Simulation summary

r2SCAN run on cubic BaIrO3 in Pm-3m finished: average DOS within approximately ±0.2 eV of the Fermi level = 0.806 states/eV per atom
PET-OMat-S (machine-learned potential) run on Ni3CuAl4 in P4/mmm finished: Voigt–Reuss–Hill shear modulus = 67.49 GPa, E_VRH = 175.7 GPa, elastic tensor component C11 = 270.4 GPa, elastic tensor component C12 = 46.40 GPa, elastic tensor component C13 = 127.3 GPa, elastic tensor component C33 = 187.5 GPa
MACE-MPA-0 (machine-learned potential) run on rhombohedral ordered Mg0.2Cd0.4Zn0.4O in R3m (remark: without LO-TO splitting) finished: highest-frequency Γ mode without LO–TO splitting = 545 cm-1
PBEsol run on 4H-Si, +2% biaxial strain in the (11-20) plane finished: computed VBM–CBM gap = 0.3 eV [expt.: unstrained Si (adamantine, Fd-3m): band gap 1.12 eV (300 K)]
HSE06@PBE run on In2GaAlO6 in P-6m2, +2.4% uniaxial strain along [0001] finished: computed smallest direct gap = 3.657 eV
LDA run on hexagonal MoReSe4 in P-6m2 finished: average DOS within approximately ±0.2 eV of the Fermi level = 0.620 states/eV per atom, max. atomic spin moment m_s = 0.000 Bohr magnetons
PBE run on tetragonal ordered Ba0.5Sr0.5MoO3 in P4/mmm, -3.6% biaxial strain in the (001) plane (remark: doubtful) finished: strain energy per atom = 47.87 meV per atom
vdW-DF-cx run on orthorhombic ordered Sr0.5Ba0.5ZrO3 in Amm2 (remark: doubtful) finished: volume = 15 Å3/atom